{"formula": "a-InGaZnO₄ (cooling rate 3 K/ps)", "case": "In atom (with a share of the trapped electrons; neighbours O at 2.12, 2.22, 2.27 and 2.28 Å; nearest metal In at 2.82 Å; 4.11 Å from the defect) at interstitial H (charge -1; as a hydroxyl; nearest metals In at 2.3 Å, Ga at 2.5 Å, In at 2.5 Å, Ga at 2.8 Å and Zn at 3.0 Å)", "xc": "LAK ΔSCF on r²SCAN geometries", "remark": "not checked against measurements; a learned potential made the glass; metals trap two of the electrons, and in HSE06 such forms are almost never as stable as charge +1; without the cell's charged background, about 0.2 eV higher per unit of positive charge", "In 3d BE shift vs. mean In BE of the defect-free film [eV]": -0.80}
{"formula": "α-Al2O3", "sg": "R-3c", "case": "vacancy of Al, charge 0, spin 3/2, about C3 symmetry, nucleus: O with 3 Al at 1.76 to 1.86 Å, 2.81 Å from the atom with the most spin, mean of 3 alike", "xc": "PBEsol on HSE06 geometries", "remark": "the ground state is unsure", "¹⁷O Fermi contact term [MHz]": -1.74, "electron–nuclear dipolar coupling constant T for ¹⁷O (A∥ = A_iso + 2T) [MHz]": -5.51, "¹⁷O C_Q [MHz]": 1.28, "Voronoi atomic spin population ρ [electrons]": 0.109}
{"formula": "RuAl(110) slab with one As atom substituted at the Al site 4.2 Å below its Al/Ru-terminated surface", "xc": "r²SCAN+rVV10 on rescaled rev-vdW-DF2 geometries", "remark": "the same calculation in rev-vdW-DF2 missed its lab check on pure metals; the slab may have a lower magnetic state", "substitution energy of As for Al (As referenced to gas-phase AsH₃ minus 3/2 H₂, Al to solid Al) [eV]": -0.06}
{"formula": "amorphous indium gallium zinc oxide with an atomic ratio of In:Ga:Zn = 1:3:2", "case": "Zn atom (neighbours O at 1.88, 1.92 and 2.03 Å; nearest metal Ga at 2.85 Å; 2.11 Å from the defect) at an O vacancy (charge +1; the missing O was bonded to 2 In and 2 Zn; nearest metals In at 2.0 Å, Zn at 2.1 Å, Zn at 2.3 Å, In at 2.8 Å and Zn at 3.2 Å)", "xc": "r²SCAN", "remark": "a learned potential made the glass; this form is never the stable one in HSE06", "local s spin magnetization inside the PAW sphere [electrons]": 0.012, "atomic p spin population (PAW sphere) [electrons]": 0.016, "d-orbital spin population in the atom's PAW sphere [electrons]": 0.010}